{"formula": "Sr9Bi2Te6 (11-1) surface", "sg": "P21/c, no. 14", "xc": "r²SCAN+rVV10", "remark": "may be polar", "surface energy σ [J/m2]": 0.55}
{"formula": "SrCa5Cd2O8", "sg": "Cmmm", "case": "(101) surface", "xc": "r²SCAN", "surface energy σ [J/m2]": 0.73}
{"formula": "Li2In4GaAlSb4Te4 (102) surface", "sg": "P-42m, no. 111", "xc": "r²SCAN+rVV10", "surface energy σ [J/m2]": 0.52}
{"formula": "CaRh3Ga2 (20-21) surface", "sg": "P6/mmm, no. 191", "xc": "PBEsol", "surface energy σ [J/m2]": 1.58}
{"formula": "Y6Ni23", "sg": "P3m1", "case": "(0001) surface", "xc": "r²SCAN", "surface energy σ [J/m2]": 1.51}
{"formula": "B5AsP4", "sg": "I-4", "case": "(301) surface", "xc": "r²SCAN+rVV10", "remark": "may be polar", "surface energy σ [J/m2]": 2.37}
{"formula": "Sc3Mo8N16 (10-14) surface", "sg": "R-3m, no. 166", "xc": "r²SCAN", "surface energy σ [J/m2]": 2.24}
{"formula": "ScMoGe (210) surface", "sg": "Pnma, no. 62", "xc": "r²SCAN", "surface energy σ [J/m2]": 1.76}